Q: What does r2SCAN+SOC give for a substitutional Al impurity at the Zn site in Zr5ZnSn3 [P6_3/mcm, hexagonal] (1 out of 4) (remark: doubtful: it includes the strain energy of another functional's geometry)?
A: The substitution energy E_sub is -0.19 eV.

Q: What does HSE06 give for C substituting for B in YPt6B2 [P-31m] (1 in 6)?
A: The substitution energy E_sub is 2.57 eV.

Task: estimate the r2SCAN+rVV10 result for a substitutional Sr impurity at the La site in CaLa2CoO6 [R-3, rhombohedral] (1 out of 8).
Answer: substitution energy E_sub 2.42 eV

Q: What does HSE06 give for a substitutional Ni impurity at the Pt site in LaPt4Ag [F-43m, cubic] (1 out of 16)?
A: The substitution energy E_sub is 0.88 eV.